Simulation summary

We ran r2SCAN on Cr₂GaC (C2/m) and found that its density of electronic states g(E) within roughly 0.4 eV on either side of the Fermi level is 0.677 states/eV per atom, its spin polarization around the Fermi energy is 49.13 % and its maximum local spin moment is 2.043 μ_B.
We ran HSE06 on TiMo2Al9 (Fmmm) and found that its density of electronic states g(E) within roughly 0.4 eV on either side of the Fermi level is 0.257 states/eV per atom.
We ran WC on Ti₆Cd₂Cu (Fmmm) and found that its density of electronic states g(E) within roughly 0.4 eV on either side of the Fermi level is 0.868 states/eV per atom.
We ran LDA on Ta₂WSnS₈ (P3m1) and found that its density of electronic states g(E) within roughly 0.4 eV on either side of the Fermi level is 0.382 states/eV per atom.